Simulation summary

According to ωB97M-V//ωB97X-D3(BJ), the gas-phase dissociative electron attachment e⁻ + SeMe(SMe) → Se(SMe)⁻ + CH3 (remark: not checked against measurements) has an Eth (thermochemical, 0 K) of 0.49 eV.